Computed values

formula, system, method, remark, result
graphite(0001), "one impact of a neutral 5 eV Ar atom, incident at 45° from the normal, on a line that passes 1.90 Å from C at the top and 1.47 Å from C at the top, slab at 0 K, depths below the host's highest atom, negative above it", r2SCAN molecular dynamics, "one trajectory, not a mean", r(projectile–nearest atom) at t = 1.3 fs 3.49 angstrom; r(projectile–nearest atom) at t = 15.6 fs 2.93 angstrom; r(projectile–nearest atom) at t = 28.6 fs 2.55 angstrom; r(projectile–nearest atom) at t = 44.2 fs 2.45 angstrom; r(projectile–nearest atom) at t = 49.4 fs 2.46 angstrom; r(projectile–nearest atom) at t = 62.4 fs 2.51 angstrom
bare W(110) surface, "one impact of a neutral 25 eV H atom, incidence: normal, aim offset: 0.1 Å from the highest W, impact parameters: 0.10 Å (W, top) and 1.48 Å (W, 2.1 Å below top), slab: 0 K, depth origin: highest host atom (negative = above)", r2SCAN molecular dynamics, "one trajectory, not a mean; leaves out the loss to the electrons, which may be larger", r(projectile–nearest atom) at t = 0.1 fs 2.86 angstrom; r(projectile–nearest atom) at t = 1 fs 2.23 angstrom; r(projectile–nearest atom) at t = 1.9 fs 1.60 angstrom; r(projectile–nearest atom) at t = 2.8 fs 0.98 angstrom; r(projectile–nearest atom) at t = 3.4 fs 0.81 angstrom; r(projectile–nearest atom) at t = 4.4 fs 1.23 angstrom
bare Pt(111) surface, "one impact of a neutral 4 eV Xe atom, incident axis tilted 45° from the surface normal, two top-layer Pt atoms 1.71 and 0.47 Å off axis, slab T = 0 K, depth from the top host atom (+ below, − above)", r2SCAN molecular dynamics, "one trajectory, not a mean", r(projectile–nearest atom) at t = 1.3 fs 4.46 angstrom; r(projectile–nearest atom) at t = 27.2 fs 4.05 angstrom; r(projectile–nearest atom) at t = 53.7 fs 3.68 angstrom; r(projectile–nearest atom) at t = 80.2 fs 3.23 angstrom; r(projectile–nearest atom) at t = 107.2 fs 2.70 angstrom; r(projectile–nearest atom) at t = 136.2 fs 2.34 angstrom
rearranged form of amorphous SiO2 with F, "one impact of a neutral 35 eV Ar atom, perpendicular impact on a slab at 0 K, lateral offsets of 0.56 Å from F lying 1.4 Å below the uppermost host atom and 0.92 Å from Si lying 2.3 Å below it, depth negative above that atom", r2SCAN molecular dynamics, "one trajectory, not a mean; a learned potential made the glass", r(projectile–nearest atom) at t = 37.8 fs 1.95 angstrom; r(projectile–nearest atom) at t = 53.8 fs 2.33 angstrom; r(projectile–nearest atom) at t = 122.9 fs 2.67 angstrom; r(projectile–nearest atom) at t = 211.4 fs 2.95 angstrom; r(projectile–nearest atom) at t = 327.9 fs 2.79 angstrom; r(projectile–nearest atom) at t = 453.9 fs 3.44 angstrom
"bare Si(100), with buckled dimers (p(2×2))", "one impact of a neutral 25 eV Ar atom, incident along the normal, aimed at a point 0.1 Å from the middle of the widest gap between the top atoms, on a line that passes 2.00 Å from Si 1.4 Å below the top and 0.10 Å from Si 2.7 Å below the top, slab at 0 K, depths below the host's highest atom, negative above it", r2SCAN molecular dynamics, "one trajectory, not a mean", r(projectile–nearest atom) at t = 36 fs 1.60 angstrom; r(projectile–nearest atom) at t = 50.5 fs 2.37 angstrom; r(projectile–nearest atom) at t = 214.5 fs 2.90 angstrom; r(projectile–nearest atom) at t = 382.5 fs 2.93 angstrom; r(projectile–nearest atom) at t = 547.5 fs 3.03 angstrom; r(projectile–nearest atom) at t = 682.5 fs 4.18 angstrom
clean monoclinic HfO₂(-111) surface, "one impact of a neutral 25 eV H atom, incident along the normal, aimed at a point 0.1 Å from the highest Hf atom, on a line that passes 1.69 Å from O at the top and 0.10 Å from Hf 0.9 Å below the top, slab at 0 K, depths below the host's highest atom, negative above it", r2SCAN molecular dynamics, "one trajectory, not a mean", r(projectile–nearest atom) at t = 5.7 fs 1.14 angstrom; r(projectile–nearest atom) at t = 6.6 fs 1.66 angstrom; r(projectile–nearest atom) at t = 7.6 fs 1.94 angstrom; r(projectile–nearest atom) at t = 8.5 fs 2.36 angstrom; r(projectile–nearest atom) at t = 9.4 fs 2.86 angstrom